Calculated properties

ordered LiI$_{0.5}$Br$_{0.25}$Cl$_{0.25}$ in No. 31 was studied in r2SCAN+rVV10, where its volume equals 26.8 Å³/atom.